At the DFT (r2SCAN) level, Mg16CuC24 (space group C2) (no spin) shows a volume of 11.0 Å³/atom.